tetragonal YNi4Pt8 [I4/mmm, No. 139] was studied in r2SCAN, where its mean Bader charge (Y) equals 1.93 e, its mean Bader charge (Ni) equals 0.36 e and its mean Bader charge (Pt) equals -0.42 e.

CrRuRh4 [C2/m] was studied in r2SCAN, where its mean Bader charge (Cr) equals 1.00 e, its mean Bader charge (Ru) equals 0.05 e and its mean Bader charge (Rh) equals -0.26 e.

trigonal BiGeSbO6 [P312, No. 149] was studied in r2SCAN, where its mean Bader charge (Bi) equals 2.12 e, its mean Bader charge (Ge) equals 2.53 e, its mean Bader charge (Sb) equals 3.06 e and its mean Bader charge (O) equals -1.28 e.

Within r2SCAN+rVV10, AsP [C2/m] is found to have a mean Bader charge (As) of 0.09 e and a mean Bader charge (P) of -0.09 e.

Within r2SCAN, tetragonal LaCuP2 [P4/nmm, No. 129] is found to have a mean Bader charge (La) of 1.62 e, a mean Bader charge (Cu) of 0.21 e and a mean Bader charge (P) of -0.91 e.

rhombohedral Mg4Ag2Zn [R-3m, No. 166] was studied in r2SCAN, where its mean Bader charge (Mg) equals 1.48 e, its mean Bader charge (Ag) equals -2.35 e and its mean Bader charge (Zn) equals -1.21 e.

rhombohedral Sc4Pt2CuZn [R-3m, No. 166] was studied in r2SCAN, where its mean Bader charge (Sc) equals 1.60 e, its mean Bader charge (Pt) equals -2.32 e, its mean Bader charge (Cu) equals -0.99 e and its mean Bader charge (Zn) equals -0.77 e.

monoclinic CaAgAu [C2/m, No. 12] was studied in r2SCAN, where its mean Bader charge (Ca) equals 1.43 e, its mean Bader charge (Ag) equals -0.45 e and its mean Bader charge (Au) equals -0.99 e.